DFT results

At the DFT-r2SCAN level, FeCo3Si2 (C2/m, No. 12) (C2/m order with 47% unlike pairs) (remark: doubtful) shows a cell volume per atom of 10.8 Å³ per atom. According to CHGNet 0.3.0 (machine-learned potential), LaTaSbO6 (P312) has a cell volume per atom of 15.0 Å³ per atom. According to DFT (LDA), Ti5Nb (P6/mmm) (remark: doubtful: it includes the strain energy of another functional's geometry) has a ΔH_f of 0.06 eV/atom. According to DFT-PBEsol, Nb4Si2BC (P312, No. 149) has a D(E) averaged from about 0.4 eV below to about 0.4 eV above E_F of 0.390 states/eV per atom.